First-principles data

With r²SCAN+rVV10, we obtain for a free-standing (100) film of 6 cation layers cut from rutile (P42/mnm) SnO2 (2×1 cell, with 1 × (3 O replaced by 2 N) on each face per 30 Å² cell) (remark: not checked against measurements) an avg. cation Bader charge, cation layer no. 1 from surface, avg. of both faces of 2.17 e, an avg. cation Bader charge, cation layer no. 2 from surface, avg. of both faces of 2.49 e and an avg. cation Bader charge, cation layer no. 3 from surface, avg. of both faces of 2.59 e. Calculations on a free-standing (110) film of 4 cation layers cut from α-PbO2-type (Pbcn) TiO2 (indexed on a 4.5 × 5.5 × 4.9 Å cell, with 3 H2O taken up on each face per 35 Å² cell) with r²SCAN+rVV10 (remark: not checked against measurements; some molecules are loosely bound and turn easily; sensitive to the arrangement of H) yield an average Bader charge per cation in cation layer 1 from the higher-E_vac surface of 2.36 e, an average Bader charge per cation in cation layer 2 from the higher-E_vac surface of 2.35 e, an average Bader charge per cation in cation layer 3 from the higher-E_vac surface of 2.35 e and an average Bader charge per cation in cation layer 4 from the higher-E_vac surface of 2.35 e. With r²SCAN+rVV10, we obtain for a free-standing (001) slab of polar orthorhombic (Pca21) Hf₀.₅Zr₀.₅O₂ with 4 cation layers (P_s along c, interleaved Hf and Zr atomic layers, double-sided H₂O adsorption, 2 per side per 26 Å² cell) (remark: not checked against measurements; it may have no barrier to the lower form; only metastable) an average cation Bader charge in cation layer 1 (counted from the positive polar surface) of 2.67 e, an average cation Bader charge in cation layer 2 (counted from the positive polar surface) of 2.67 e, an average cation Bader charge in cation layer 3 (counted from the positive polar surface) of 2.68 e and an average cation Bader charge in cation layer 4 (counted from the positive polar surface) of 2.70 e. With r²SCAN+rVV10, we obtain for an antipolar o-HfO₂ (201) film (Pbca, freestanding, 8 cation layers thick) (indexing cell 10.0 Å × 5.2 Å × 5.0 Å, H₂O uptake of 3 per 74 Å² per side) (remark: not checked against measurements; sensitive to the arrangement of H) an average Bader charge per cation in cation layer 1 from the higher-E_vac surface of 2.63 e, an average Bader charge per cation in cation layer 2 from the higher-E_vac surface of 2.66 e, an average Bader charge per cation in cation layer 3 from the higher-E_vac surface of 2.66 e, an average Bader charge per cation in cation layer 4 from the higher-E_vac surface of 2.66 e, an average Bader charge per cation in cation layer 5 from the higher-E_vac surface of 2.66 e and an average Bader charge per cation in cation layer 6 from the higher-E_vac surface of 2.66 e.